formula, case, functional, remark, result
the reaction COH* → OH* + C* on Co/Si-terminated CoSi2(110), -, r²SCAN+rVV10//rev-vdW-DF2, the same calculation in rev-vdW-DF2 missed its lab check; the surface itself rearranges, activation barrier from the adsorbed reactant 1.29 eV
amorphous indium gallium zinc oxide with an atomic ratio of In:Ga:Zn = 2:3:1, "Zn atom (bonded to 4 O at 1.91 to 2.11 Å), defect-free, quenched sample 2", r2SCAN, such values missed their lab check; a learned potential made the glass, quadrupole coupling C_Q of ⁶⁷Zn 15.4 MHz; field-gradient asymmetry η 0.29
amorphous In2O3, "O atom (neighbours In at 2.08 Å (which has 5 O), In at 2.28 Å (6 O), In at 2.32 Å (6 O), In at 2.52 Å (6 O)), defect-free, quenched sample 2, 1 eV broadening, energy scale calibrated to ZnO's measured peak", r²SCAN with a full core hole, not checked against measurements; a learned potential made the glass, peak cross-section of the O K-edge absorption (the only peak) 0.92 Mb
interstitial Ni in a-SiCN:H with 39 at.% H, "charge -1, Fermi level at mid-gap, mean over cells' lowest sites", r2SCAN, not checked against measurements; the glass is a bond-switching model, solution energy (against bulk Ni) 2.05 eV; solution energy (against a free Ni atom) -2.54 eV
bare Ru(0001), "dicarbonyl(cyclopentadienyl)(ethyl)ruthenium adsorbed on a full inhibitor layer of aniline (bound by aniline → C6H6N* + ½ H2; 1.9 per nm²), 1.57 nm² cell", transition-state theory on r²SCAN+rVV10, not checked against measurements; with estimated vibrations, Arrhenius activation energy of molecular desorption (250 °C) 1.97 eV; log10 of the prefactor of molecular desorption in s⁻¹ (250 °C) 19.9; log10 of the rate constant of molecular desorption in s⁻¹ (150 °C) -3.5; log10 of the rate constant of molecular desorption in s⁻¹ (250 °C) 1.0; log10 of the rate constant of molecular desorption in s⁻¹ (350 °C) 4.0
reduced-density amorphous InGaZnO4 (ρ = 5.53 g cm⁻³), "O atom (bonded to 1 Ga and 2 Zn at 1.82 to 1.91 Å), defect-free, quenched sample 2", r2SCAN, such values missed their lab check; a learned potential made the glass, quadrupole coupling C_Q of ¹⁷O 5.34 MHz; field-gradient asymmetry η 0.33
one gold atom on an unsupported 1H-WSe2 monolayer with two neighbouring columns of selenium removed, "where it lands, in a periodic sheet of 77 atoms", HSE06+rVV10 on r²SCAN+rVV10 geometries, -, highest filled level relative to the vacuum (on the atom's side) -5.20 eV; lowest empty level relative to the vacuum (on the atom's side) -4.38 eV
elementary step CH4* → CH3* + H* on I-covered Ir(111) with 5.8 preadsorbed I atoms per nm², 1.03 nm² cell, RPBE//rev-vdW-DF2, -, "reverse activation barrier from the separately adsorbed products 0.76 eV; energy of the transition state relative to the gas-phase reactant 1.44 eV; energy of the transition state less that on the clean surface, both relative to the gas 0.44 eV"